Calculated properties

1. BaSnP2O8 (C2/m), -1.5% uniaxial strain along [010]: HSE06 calculated E_g 5.6 eV; vs measured: unstrained BaSnP2O8 (C2/m): optical gap 3.65 eV (UV absorption edge, UV-Vis absorption)